Task: estimate the r²SCAN result for cubic antiperovskite Ca3GeO (Pm-3m) (under 2 GPa).
Answer: absorption edge at α = 10 μm⁻¹ 1.107 eV, optical reflectivity at a wavelength of 589 nm 33.98 %, refractive index at 589 nm 3.269, optical extinction coefficient at a wavelength of 589 nm 1.257, refractive index at 193 nm 1.093 and optical extinction coefficient at a wavelength of 193 nm 1.516

Q: What does PBEsol+SOC give for MnNi5Ga2 (I4/mmm) (remark: not the ground state)?
A: The average DOS within approximately ±0.2 eV of the Fermi level is 0.701 states/eV per atom, the maximum atom-resolved spin moment is 3.392 μ_B and the maximum magnitude of the site-projected orbital moment is 0.030 μ_B.